## KTlTe2 (I4/mcm)
DFT-PBEsol results
volume: 33.6 Å³/atom